Calculations on HfAuIn intermetallic [F-43m] with DFT-PBEsol yield a magnetic moment per atom of 0.00 μ_B/atom.

Calculations on LaAg2Cd8Tl intermetallic [I41/amd] with DFT (r2SCAN) yield a magnetic moment per atom of 0.00 μ_B/atom.

Calculations on Sr15Cu(O2)16 [C2/m] with r2SCAN0 (remark: the magnetic order is undecided) yield a magnetic moment per atom of 0.02 μ_B/atom.

Calculations on TiPd3Zn2 [P2/m] with DFT (r2SCAN) (remark: the magnetic order is undecided) yield a magnetic moment per atom of 0.00 μ_B/atom.

Calculations on ThCuGeN [P4/nmm] with DFT (r2SCAN) yield a magnetic moment per atom of 0.00 μ_B/atom.

Calculations on Ta10Ge6Si [P-31m] with DFT (r2SCAN) yield a magnetic moment per atom of 0.00 μ_B/atom.

With DFT (r2SCAN), we obtain for TiTa8N [P4/nmm] a magnetic moment per atom of 0.00 μ_B/atom.

Calculations on La4CrTiRu2O12 [P21/c] with DFT (r2SCAN) (remark: the magnetic order is undecided) yield a magnetic moment per atom of 0.00 μ_B/atom.

Calculations on Zr4Co4Si7 [I4/mmm] with DFT (r2SCAN) yield a magnetic moment per atom of 0.00 μ_B/atom.

Calculations on MgCdTe2 (magnesium cadmium telluride) [R32] with r2SCAN+rVV10 yield a magnetic moment per atom of 0.00 μ_B/atom.

With DFT (r2SCAN), we obtain for SrAl2Ge2 (strontium aluminum germanide) [P-3m1] a magnetic moment per atom of 0.00 μ_B/atom.

Calculations on Li3AlSb2 (lithium aluminum antimonide) [Cmce] with r2SCAN+rVV10 yield a magnetic moment per atom of 0.00 μ_B/atom.

With r2SCANh, we obtain for Li2ScHfN3 [R3m] a magnetic moment per atom of 0.00 μ_B/atom.

With optB86b-vdW, we obtain for CsLiO [P4/nmm] a magnetic moment per atom of 0.00 μ_B/atom.

Calculations on Mg2As2O7 [C2] with DFT (r2SCAN) yield a magnetic moment per atom of 0.00 μ_B/atom.

Calculations on Pt3Ge (platinum germanide) [Cmcm] with DFT (r2SCAN) yield a magnetic moment per atom of 0.00 μ_B/atom.

Calculations on rock-salt ErSb [Fm-3m] with r2SCAN+rVV10 (remark: 4f moments left out) yield a magnetic moment per atom of 0.00 μ_B/atom.

With DFT-PBEsol, we obtain for LaNi2In2 intermetallic [C2/m] a magnetic moment per atom of 0.00 μ_B/atom.

With DFT (r2SCAN), we obtain for NbFe6Ge6 (niobium iron germanide) [Immm] a magnetic moment per atom of 0.00 μ_B/atom.

Calculations on RuTaO5 (ruthenium tantalum oxide) [Cc] with hybrid DFT (HSE06) yield a magnetic moment per atom of 0.00 μ_B/atom.

Calculations on Ti4Ta2Ga3C4 (titanium tantalum gallium carbide) [P-6m2] with DFT (r2SCAN) yield a magnetic moment per atom of 0.00 μ_B/atom.

Calculations on permingeatite (Cu3SbSe4) with r2SCAN+rVV10 yield a magnetic moment per atom of 0.00 μ_B/atom.

Calculations on CsSc2ThTe2 (cesium scandium thorium telluride) [P4mm] with DFT (r2SCAN) yield a magnetic moment per atom of 0.00 μ_B/atom.

Calculations on Sc8ThN9 [I4/mmm] with DFT-PBEsol yield a magnetic moment per atom of 0.00 μ_B/atom.

With r2SCAN+rVV10, we obtain for CdZnSn2As4 (cadmium zinc tin arsenide) [I-4] a magnetic moment per atom of 0.00 μ_B/atom.

With DFT (r2SCAN), we obtain for YB4 (yttrium boride) [P4/mbm] a magnetic moment per atom of 0.00 μ_B/atom.

With r2SCAN+rVV10, we obtain for BiAs2PO6 [P-1] a magnetic moment per atom of 0.00 μ_B/atom.

Calculations on Y2CdS4 thiospinel with DFT (r2SCAN) yield a magnetic moment per atom of 0.00 μ_B/atom.

With DFT (r2SCAN), we obtain for Bi4Nb10WTcO36 [P-1] a magnetic moment per atom of 0.00 μ_B/atom.

Calculations on Co3ZnB (cobalt zinc boride) [Pm-3m] with DFT (r2SCAN) yield a magnetic moment per atom of 0.85 μ_B/atom.

Calculations on Sc4Co3Cd3 intermetallic [P4/mmm] with DFT (r2SCAN) yield a magnetic moment per atom of 0.00 μ_B/atom.

With DFT (r2SCAN), we obtain for UHf3C4 [I-43m] (remark: the magnetic order is undecided) a magnetic moment per atom of 0.00 μ_B/atom.